First-principles data

## tetragonal CrO4Ti (I4_1md), bands: r2scan, kelvin: 600
r2SCAN+DMFT on the frontier bands at 600 K, paramagnetic results
lasting local magnetic moment from dynamical mean-field theory for the frontier bands: 2 μ_B